Crystal, Symmetry, Case, Theory, Surface energy σ [J/m2]
(100)-oriented Zr2SiGe surface, #31, 3.8 Å thick, GGA-PBEsol, 1.9